Calculated properties

* amorphous phase of InGaZnO4 (270 K/ps quench), Ga atom (bonded to 4 O; 3.21 Å from the defect) at interstitial H (charge -1; as a hydroxyl; nearest metals Zn at 2.5 Å, In at 2.5 Å, In at 2.7 Å, Zn at 2.7 Å and Zn at 2.8 Å): LAK on r2SCAN geometries (remark: such values missed their lab check; a learned potential made the glass; the structure isn't a minimum in HSE06; it may ionize in a larger cell; metals trap two of the electrons, and in HSE06 such forms are almost never as stable as charge +1; includes a lasting rearrangement of the glass) nuclear quadrupole coupling constant C_Q of ⁷¹Ga 19.5 MHz